Simulation summary

Compound  Symmetry  Functional  Calculated band gap [eV]
rubidium beryllium fluoride (RbBeF₃)  Pnma  hybrid DFT (HSE06)  9.25